r2SCAN+U predicts that VMoO3F [Amm2] has a calculated bandgap energy of 0.00 eV.

r2SCAN meta-GGA gives BaNi3In5 [P6/mmm] a calculated bandgap energy of 0.00 eV.

r2SCAN meta-GGA gives TiFeAl [Ama2] a calculated bandgap energy of 0.00 eV.

DD-r2SCANH predicts that SiBO3F [R3] has a calculated bandgap energy of 13.06 eV.

r2SCAN meta-GGA gives Pd6Au2B [P-3m1] a calculated bandgap energy of 0.00 eV.

r2SCAN meta-GGA gives HfMoIr6 [Fm-3m] a calculated bandgap energy of 0.00 eV.

HSE06 hybrid DFT predicts that CuGaGeTe4 [I-4] has a calculated bandgap energy of 0.79 eV.

HSE06 hybrid DFT predicts that NaBaBiF6 [P3] has a calculated bandgap energy of 6.69 eV.

HSE06 hybrid DFT predicts that B-type Tm2O3 (remark: 4f levels left out) has a calculated bandgap energy of 5.87 eV. In experiments on Tm2O3 (Ia-3), the band gap is 5.4 eV.

DFT (PBE) predicts that Pt13Sn3 [Im-3m] has a calculated bandgap energy of 0.00 eV.

HSE06 hybrid DFT predicts that B8 BeTe has a calculated bandgap energy of 0.00 eV. Experiment gives BeTe (zinc blende, F-43m) a band gap of 2.8 eV (300 K, indirect, optical reflection).

HSE06 hybrid DFT gives PdICl [P3m1] a calculated bandgap energy of 1.46 eV.